At the r2SCAN+rVV10 level, a neutral zirconium vacancy in Hf$_2$Zr$_2$C$_3$ in P-1 (28-atom supercell) shows a density of states within about 0.4 eV of the Fermi level of 0.326 states/eV per atom.
At the GGA-PBEsol level, the neutral calcium self-interstitial in Ca$_3$Mg$_4$La in P4/mmm (32-atom supercell) shows a density of states within about 0.4 eV of the Fermi level of 0.869 states/eV per atom.
At the GGA-PBEsol level, a neutral rhodium vacancy (5-fold site) in La$_2$Rh$_3$AlSi$_4$ in P-4m2 (30-atom supercell) shows a density of states within about 0.4 eV of the Fermi level of 0.514 states/eV per atom.
According to HSE06 hybrid DFT, neutral zinc on the gallium site in TiAuZnGa in Pmmm (32-atom supercell) has a density of states within about 0.4 eV of the Fermi level of 0.475 states/eV per atom.